| Formula | Symmetry | System | Method | Remark | Result |
|---|---|---|---|---|---|
| C4 Ti8 Zn1 | I4/m, #87 | - | r2SCAN meta-GGA | doubtful: the average over energy may be far from the value at the Fermi level itself, and can even change the other way | density of states within about 0.4 eV of the Fermi energy 0.630 states/eV per atom |
| Co1 Ni3 Si4 Ti4 | Pm, #6 | uniaxial [010] strain of -4.5% | r2SCAN meta-GGA | - | density of states within about 0.4 eV of the Fermi energy 0.560 states/eV per atom; strain energy 15.88 meV/atom; uniaxial tensile stress (negative in compression) -8.013 GPa |
| As1 P1 Se8 Ti2 | C2/m, #12 | - | DFT-LDA | - | density of states within about 0.4 eV of the Fermi energy 0.423 states/eV per atom |
| As4 Pt4 Y3 | Immm, #71 | - | r2SCAN meta-GGA | - | density of states within about 0.4 eV of the Fermi energy 0.335 states/eV per atom |
| In1 Pt2 U1 | I4/mmm, #139 | ε_biax = +2% in the (001) plane | PBEsol+SOC | - | density of states within about 0.4 eV of the Fermi energy 1.528 states/eV per atom; highest spin moment of any atom 0.647 μ_B; maximum absolute m_orb over all atomic sites 0.732 μ_B |
| Nb6V5Ni | Immm | - | HISS | - | density of states within about 0.4 eV of the Fermi energy 0.735 states/eV per atom |
| C20H16Br4InS8Se8 | P-1, #2 | external pressure of 2 GPa | rev-vdW-DF2 | - | density of states within about 0.4 eV of the Fermi energy 0.062 states/eV per atom |
| Sn3 Ta2 Te10 | P-3m1, #164 | ε_biax = +3% in the (0001) plane | r2SCAN+rVV10 | - | density of states within about 0.4 eV of the Fermi energy 0.509 states/eV per atom |
| Ru2Ag2Co | R3m | spins parallel | WC | - | density of states within about 0.4 eV of the Fermi energy 0.936 states/eV per atom; degree of spin polarisation around EF -19.49 %; highest spin moment of any atom 1.638 μ_B |
| Ir1 Sc3 Zn2 | I4/mmm, #139 | I4/mmm-ordered, unlike-pair fraction 67% | SCAN | - | density of states within about 0.4 eV of the Fermi energy 0.523 states/eV per atom |
| Li1 O2 Ta1 | P3m1, #156 | P3m1-ordered, unlike-pair fraction 38% | DFT (PBEsol) | - | density of states within about 0.4 eV of the Fermi energy 0.253 states/eV per atom; total-energy difference E − E(ordered P63/mmc) 291.8 meV/atom |
| Hf1 N4 V1 Zr2 | C2, #5 | ferromagnetic order | DFT (PBEsol) | - | density of states within about 0.4 eV of the Fermi energy 0.443 states/eV per atom; degree of spin polarisation around EF 19.26 %; highest spin moment of any atom 1.020 μ_B |
| Cu1 Mn1 Zr2 | Immm, #71 | ε_biax = -3% in the (001) plane | r2SCAN meta-GGA | - | density of states within about 0.4 eV of the Fermi energy 0.757 states/eV per atom; strain energy 19.18 meV/atom; direction-averaged in-plane stress σip (positive for tension) -5.967 GPa |
| Zr3TaC2 | Pm | - | r2SCAN+rVV10 | - | density of states within about 0.4 eV of the Fermi energy 0.659 states/eV per atom |
| Pt3AuPd2Cu6 | I4mm | +1.5% biaxial strain in the (100) plane | DFT (PBEsol) | doubtful: the average over energy may be far from the value at the Fermi level itself, and can even change the other way | density of states within about 0.4 eV of the Fermi energy 0.820 states/eV per atom |
| GaBN2 | P-6m2 | - | r2SCAN+rVV10 | - | density of states within about 0.4 eV of the Fermi energy 0.054 states/eV per atom |
| Be5 Fe1 | F-43m, #216 | alternating spin-up and spin-down (001) planes | PBEsol+SOC | - | density of states within about 0.4 eV of the Fermi energy 0.589 states/eV per atom; highest spin moment of any atom 1.145 μ_B; maximum absolute m_orb over all atomic sites 0.065 μ_B; ΔE relative to the FM-initialized calculation 34.92 meV per Fe atom |
| Mo6Al7 | R-3m | +2% uniaxial strain along [0001] | HSE06 hybrid DFT | - | density of states within about 0.4 eV of the Fermi energy 0.440 states/eV per atom |
| Ta11 W1 | Cmmm, #65 | - | BEEF-vdW | - | density of states within about 0.4 eV of the Fermi energy 1.234 states/eV per atom |
| Y2ScHf3Ir6 | Immm | - | rVV10+SOC | - | density of states within about 0.4 eV of the Fermi energy 0.673 states/eV per atom |
| ordered ZrVS0.5Se3.5 | P3m1, #156 | - | rev-vdW-DF2 | - | density of states within about 0.4 eV of the Fermi energy 0.490 states/eV per atom; degree of spin polarisation around EF -12.96 %; highest spin moment of any atom 0.975 μ_B |
| Bi1 Sb3 Y4 | Fmmm, #69 | - | DFT (PBEsol) | - | density of states within about 0.4 eV of the Fermi energy 0.153 states/eV per atom |
| Ag1 Au1 In5 Pd5 | Cm, #8 | - | r2SCAN meta-GGA | - | density of states within about 0.4 eV of the Fermi energy 0.342 states/eV per atom |
| Cr1 Cu2 Se4 | Aem2, #39 | - | DFT-LDA | - | density of states within about 0.4 eV of the Fermi energy 0.593 states/eV per atom; degree of spin polarisation around EF 23.94 %; highest spin moment of any atom 1.274 μ_B |
| Co3 Fe3 Ga3 Hf1 Ti2 | Imm2, #44 | - | DFT (PBEsol) | - | density of states within about 0.4 eV of the Fermi energy 0.412 states/eV per atom |
| K2 N6 Ta1 Zr1 | P4/mmm, #123 | P4/mmm-ordered, unlike-pair fraction 33% | HSEsol | - | density of states within about 0.4 eV of the Fermi energy 0.795 states/eV per atom |
| ordered Hf0.5Zr0.5CuGa | P-6m2, #187 | uniaxial [0001] strain of +0.5% | HSE06 hybrid DFT | - | density of states within about 0.4 eV of the Fermi energy 0.511 states/eV per atom; strain energy -0.002 meV/atom; uniaxial tensile stress (negative in compression) 0.526 GPa |
| Ge2 La1 Pd1 Pt1 | F222, #22 | chemically ordered, I-4m2 | r2SCAN+SOC | - | density of states within about 0.4 eV of the Fermi energy 0.580 states/eV per atom |
| Ba3 Na1 O9 Ta2 | P-3m1, #164 | [1-100]–[11-20] shear strain: +5.4% | DFT (PBEsol) | - | density of states within about 0.4 eV of the Fermi energy 0.646 states/eV per atom; strain energy 7.744 meV/atom; shear stress τ 3.203 GPa |
| Ni3 Pd8 Pt1 | P1, #1 | uniaxial [100] strain of +1.6% | HSE06 hybrid DFT | - | density of states within about 0.4 eV of the Fermi energy 0.393 states/eV per atom; degree of spin polarisation around EF -35.43 %; highest spin moment of any atom 1.471 μ_B |
| Al2 Cu1 Ir4 Mn1 | P4/mmm, #123 | keeping the MnIr4CuGa2 lattice | GAM | - | density of states within about 0.4 eV of the Fermi energy 0.679 states/eV per atom; highest spin moment of any atom 3.703 μ_B |
| Co6 Ni1 Rh4 Ru1 | P-1, #2 | - | HSE06 hybrid DFT | - | density of states within about 0.4 eV of the Fermi energy 0.416 states/eV per atom; degree of spin polarisation around EF -35.59 %; highest spin moment of any atom 2.261 μ_B |